DFT-r2SCAN predicts that Fe3Ni(211) surface (space group No. 123) has a surface formation energy of 2.5 J/m2. DFT-r2SCAN predicts that HfV4O12(001) surface (space group No. 60) has a surface formation energy of 0.4 J/m2. DFT-r2SCAN gives Li2PtSi3(20-23) surface (space group No. 194) a surface formation energy of 1.1 J/m2. r²SCAN+rVV10 gives the (111) surface of VO2F (space group Pmmn) a surface formation energy of 0.1 J/m2.